Calculated properties

clean Ru(0001), H2 adsorbed on a full inhibitor layer of isopropanol (bound by iPrOH → C3H7O* + ½ H2; 3.8 per nm²), 1.57 nm² supercell, gas pressure 10 Pa | transition-state theory on rev-vdW-DF2//r2SCAN+rVV10 (remark: r2SCAN+rVV10 missed its lab check on layers' densities and losses; the adsorbed molecule has a nearly broken bond) | common logarithm of the fraction of sites occupied by the intact molecule at equilibrium at 250 °C, disregarding reactions: -7.4
bare Mo(110), reaction C2H5S* → C2H5* + S* at a full inhibitor layer of diethyl disulfide (bound by Et2S2 → 2 C2H5S*; 2.6 per nm²), 1.54 nm² cell | r2SCAN+rVV10 | q_Bader of the reacting Mo atom at the transition state: 0.30 e | q_Bader of the reacting C atom at the transition state: -0.20 e | q_Bader of the reacting S atom at the transition state: -0.77 e
clean Cu(111), reaction TiI4 → TiI3* + I* at a full inhibitor layer of aniline (bound by aniline → C6H6N* + ½ H2; 5.4 per nm²), 1.48 nm² surface unit cell | optB88-vdW//r2SCAN+rVV10 (remark: not checked against measurements; from a constrained structure, not a true saddle; its electronic state is in doubt) | ΔE‡ relative to the separated reactants: 3.61 eV | Ea from the adsorbed state: 4.23 eV | ΔE‡ shift of the TS level by the inhibitor (inhibited − uninhibited, best site on each): 5.65 eV
a-HfO2 with a surface OH coverage of 6.7 per nm², reaction O-[C4H12NSi]* + HfCp(OMe)3 → O-Hf(C5H5)(OMe)2* + [C4H12NSi]OMe (HfCp(OMe)3 = (cyclopentadienyl)trimethoxohafnium) at a full inhibitor layer of bis(dimethylamino)dimethylsilane (bound by SiMe2(NMe2)2 + H* → SiC4H12N* + C2H7N; 1.7 per nm²), 1.19 nm² supercell, gas pressure 10 Pa | transition-state theory on HSE06-D3(BJ)//r2SCAN+rVV10 (remark: not checked against measurements; a higher saddle may lie on the way; no saddle was found; one patch of a glass that a learned potential made; the products lie above the transition state; with estimated vibrations) | log₁₀ of the net reaction rate per surface site (s⁻¹) at 150 °C, side reactions ignored: -6.1 | log₁₀ of the net reaction rate per surface site (s⁻¹) at 250 °C, side reactions ignored: -6.1 | log₁₀ of the net reaction rate per surface site (s⁻¹) at 350 °C, side reactions ignored: -6.0
wurtzite ZnO(0001) surface hydroxylated with 5.6 OH/nm² at bridging sites, reaction Mo(CO)6 → MoC6O6* (in which the surface's O-H bond parts), 1.08 nm² surface unit cell | rev-vdW-DF2//r2SCAN+rVV10 (remark: r2SCAN+rVV10 missed its lab check on barriers; the polar slab has an unscreened field) | Ea from the adsorbed state: 0.24 eV | ΔE‡ relative to the separated reactants: -0.08 eV
pristine cubic TaN(100), distorted, reaction [C5H14NSi]* + HfCl4 → Cl* + [C5H14NSi]HfCl3* at a full inhibitor layer of (dimethylamino)trimethylsilane (bound by SiMe3(NMe2) → SiC5H14N* + ½ H2; 1.9 per nm²), 1.54 nm² surface unit cell | optB88-vdW//r2SCAN+rVV10 (remark: not checked against measurements; from a constrained structure, not a true saddle; its electronic state is in doubt; other bonds change too; the ideal slab's distortion is peculiar to this cell; the true top may be higher) | ΔE‡ relative to the separated reactants: 1.50 eV | Ea from the adsorbed state: 3.98 eV
disordered RuO2 layer on Ru(0001), with 3.8 OH per nm² (a model of ruthenium's native oxide), reaction Ru(EtCp)2 → C14H17Ru* + H* (by C-H scission; Ru(EtCp)2 = bis(ethylcyclopentadienyl)ruthenium), 1.57 nm² cell, gas at 10 Pa | transition-state theory on r2SCAN+rVV10 (remark: this method missed its lab check on sticking probabilities; a by-product's leaving isn't counted; an approximate top, which may be no true saddle; one patch of a glass that a learned potential made; the product can fall back, so it assumes a further step that takes 1 s) | log₁₀ of the net reaction rate per surface site (s⁻¹) at 150 °C, side reactions ignored: 3.7 | log₁₀ of the net reaction rate per surface site (s⁻¹) at 250 °C, side reactions ignored: 3.1 | log₁₀ of the net reaction rate per surface site (s⁻¹) at 350 °C, side reactions ignored: 0.5 | log₁₀ of the net reaction rate per surface site (s⁻¹) at 450 °C, side reactions ignored: -1.6
La2O3(0001) (hexagonal, hydroxylated, 10.0 OH/nm²), reaction HfCl4 → HfCl3* + Cl* at a full inhibitor layer of aniline (bound by aniline + OH* → C6H6N* + H2O; 3.3 per nm²), less one molecule per cell,, 1.20 nm² supercell, gas pressure 10 Pa | transition-state theory on ωB97M-V//r2SCAN+rVV10 (remark: not checked against measurements; from a constrained structure, not a true saddle; other bonds change too; the inhibitors move aside, over an unknown barrier; the slab has a lower form; the surface has many forms, and lower ones may exist; with estimated vibrations) | log₁₀ of the net reaction rate per surface site (s⁻¹) at 150 °C, side reactions ignored: 4.2 | log₁₀ of the net reaction rate per surface site (s⁻¹) at 250 °C, side reactions ignored: 4.1 | log₁₀ of the net reaction rate per surface site (s⁻¹) at 350 °C, side reactions ignored: 4.1
(2×1)-reconstructed Si(100) with each dimer capped by one OH and one H (OH groups all on the same side of the row), reaction O-H* + Ru(tmm)(CO)3 → O-Ru(CO)3(tmm·H)* (Ru(tmm)(CO)3 = tricarbonyl(trimethylenemethane)ruthenium) at a full inhibitor layer of (dimethylamino)trimethylsilane (bound by SiMe3(NMe2) + H* → SiC3H9* + C2H7N; 3.4 per nm²), less one molecule per cell,, 1.18 nm² supercell, gas pressure 10 Pa | transition-state theory on r2SCAN+rVV10 (remark: not checked against measurements; the product can fall back, so it assumes a further step that takes 1 s; with estimated vibrations) | log₁₀ of the net reaction rate per surface site (s⁻¹) at 150 °C, side reactions ignored: -16.5 | log₁₀ of the net reaction rate per surface site (s⁻¹) at 250 °C, side reactions ignored: -16.0 | log₁₀ of the net reaction rate per surface site (s⁻¹) at 350 °C, side reactions ignored: -15.7
amorphous WO3, OH coverage 4.1 nm⁻² (native WOx model), reaction O-H* + HfCl4 → O-HfCl3* + HCl at a full inhibitor layer of trimethoxy(propyl)silane (bound by Si(nPr)(OMe)3 + H* → SiC5H13O2* + CH4O; 2.0 per nm²), 1.46 nm² supercell, gas pressure 10 Pa | transition-state theory on r2SCAN+rVV10 (remark: not checked against measurements; a higher saddle may lie on the way; an unconfirmed saddle; one patch of a glass that a learned potential made; with estimated vibrations) | Arrhenius activation energy of the reaction from the adsorbed state at 250 °C: 1.22 eV | log10 of the attempt frequency for reaction from the adsorbed state in s⁻¹ at 250 °C: 13.1 | common logarithm of the forward reaction rate coefficient (per second, from the adsorbed state) at 250 °C: 1.3 | log10 of the reverse rate constant in s⁻¹ at 250 °C: 4.1 | log10 of the reactive uptake coefficient at 250 °C: -7.6
amorphous Al2O3 with no terminating surface groups, reaction Ru(tmm)(CO)3 → Ru(tmm)(CO)2* + CO (Ru(tmm)(CO)3 = tricarbonyl(trimethylenemethane)ruthenium) at a full inhibitor layer of aniline (bound by aniline → C6H6N* + H*; 2.7 per nm²), less one molecule per cell,, 1.11 nm² supercell, gas pressure 10 Pa | transition-state theory on optB88-vdW//r2SCAN+rVV10 (remark: not checked against measurements; an unconfirmed saddle; one patch of a glass that a learned potential made; with estimated vibrations) | Arrhenius activation energy of the reaction from the adsorbed state at 250 °C: 1.98 eV | common logarithm of the forward reaction rate coefficient (per second, from the adsorbed state) at 250 °C: -4.9 | log10 of the reverse rate constant in s⁻¹ at 250 °C: 12.3 | log10 of the reactive uptake coefficient at 250 °C: -12.1
amorphous MoO3 with 4.1 OH per nm² (a model of molybdenum's native oxide), carrying the product of O-H* + Ru(EtCp)(NC4H4) → O-Ru(EtCp)* + pyrrole, reaction Ru(EtCp)* + H2 → RuH* + EtCpH, 1.46 nm² cell, gas at 10 Pa | transition-state theory on r2SCAN+rVV10 (remark: not checked against measurements; from a constrained structure, not a true saddle; one patch of a glass that a learned potential made; the precursor's own reaction is doubtful; with estimated vibrations) | log10 of the attempt frequency for reaction from the adsorbed state in s⁻¹ at 250 °C: 10.9 | common logarithm of the forward reaction rate coefficient (per second, from the adsorbed state) at 250 °C: 5.7
a-SiO2 with a surface OH coverage of 4.1 per nm², reaction O-H* + Cu(dmap)2 → O-Cu(dmap)* + Hdmap (Cu(dmap)2 = bis(1-dimethylamino-2-propoxo)copper), 1.45 nm² supercell, gas pressure 10 Pa | transition-state theory on optB88-vdW//r2SCAN+rVV10 (remark: r2SCAN+rVV10 missed its lab check on sticking probabilities; no saddle was found; one patch of a glass that a learned potential made; the slab has a lower form) | log10 of the reactive uptake coefficient at 250 °C: 0.0
(2×1) oxygen-covered W(110) surface (½ ML in threefold sites), HfCl4 adsorbed on a full inhibitor layer of butanethiol (bound by BuSH → C4H9S* + ½ H2; 5.3 per nm²), less one molecule per cell,, 1.70 nm² surface unit cell | transition-state theory on r2SCAN+rVV10 (remark: not checked against measurements; the adsorbed precursor has a lower state, perhaps behind a barrier; the reference layer relaxed to a lower form; with estimated vibrations) | Arrhenius E_des for intact molecular desorption at 250 °C: 0.40 eV | lg(A/s⁻¹) for desorption of the undissociated molecule, T = 250 °C: 16.5 | log10(k_des/s⁻¹) for molecular desorption at 150 °C: 11.7 | log10(k_des/s⁻¹) for molecular desorption at 250 °C: 12.6
wurtzite CoO(0001) with 5.7 bridging OH per nm² (a model of cobalt's native oxide), reaction Ru(tmm)(CO)3 → Ru(tmm)(CO)2* + CO (Ru(tmm)(CO)3 = tricarbonyl(trimethylenemethane)ruthenium) at a full inhibitor layer of butylphosphonic acid (bound by BuPO3H2 → PC4H10O3* + H*; 2.8 per nm²), less one molecule per cell,, 1.40 nm² cell | optB88-vdW//r2SCAN+rVV10 (remark: not checked against measurements; an unconfirmed saddle; this method nearly closes the oxide's gap) | ΔE‡ relative to the separated reactants: 0.69 eV | Ea from the adsorbed state: 1.89 eV | ΔE‡ shift of the TS level by the inhibitor (inhibited − uninhibited, best site on each): 0.06 eV
pristine (100) surface of TiN, reaction Ru(tmm)(CO)3 → Ru(tmm)(CO)2* + CO* (Ru(tmm)(CO)3 = tricarbonyl(trimethylenemethane)ruthenium) at a full inhibitor layer of octylphosphonic acid (bound by OctPO3H2 → PC8H18O3* + ½ H2; 5.0 per nm²), less one molecule per cell,, 1.78 nm² supercell, gas pressure 10 Pa | transition-state theory on r2SCAN+rVV10 (remark: not checked against measurements; from a constrained structure, not a true saddle; its electronic state is in doubt; the final products' energy is unknown; with estimated vibrations) | log₁₀ of the net reaction rate per surface site (s⁻¹) at 150 °C, side reactions ignored: -37.5 | log₁₀ of the net reaction rate per surface site (s⁻¹) at 250 °C, side reactions ignored: -30.8 | log₁₀ of the net reaction rate per surface site (s⁻¹) at 350 °C, side reactions ignored: -26.2